Calculations on C12H10S2 (No. 14) with r2SCAN+D4 yield a formation energy of 0.12 eV per atom.
With OFR2, we obtain for Sn3Sb2Se3Te3 (No. 12) (remark: doubtful: it includes the strain energy of another functional's geometry) a formation energy of -0.20 eV per atom.
With DFT (r2SCAN), we obtain for NaCuBrI (P3m1) a formation energy of -1.01 eV per atom.
With DFT (LDA), we obtain for Nb2WIrO8 (Imm2) (remark: doubtful: it includes the strain energy of another functional's geometry) a formation energy of -2.37 eV per atom.
Calculations on LuSc3O6 (R-3) with hybrid DFT (HSE06) yield a formation energy of -3.67 eV per atom.
Calculations on Sn2GeC (No. 187) with DFT (r2SCAN) yield a formation energy of 0.68 eV per atom.
Calculations on Hf3Zr3PtNi (No. 146) with DFT (LDA) (remark: doubtful: it includes the strain energy of another functional's geometry) yield a formation energy of -0.31 eV per atom.
With DFT (LDA), we obtain for LiNi3C (No. 221) (remark: doubtful: it includes the strain energy of another functional's geometry) a formation energy of -0.07 eV per atom.
With DFT (r2SCAN), we obtain for La2ZrScGa4 (No. 123) a formation energy of -0.60 eV per atom.
With DFT (r2SCAN), we obtain for PbMgYTaO6 (F-43m) a formation energy of -2.79 eV per atom.
Calculations on ZrB12 (No. 225) with hybrid DFT (HSE06) yield a formation energy of -0.22 eV per atom.
With DFT (PBEsol), we obtain for PtO (P42/m) a formation energy of -0.21 eV per atom. Measurements on PtO (P42/mmc) find a formation enthalpy of -71.6 kJ/mol (298 K).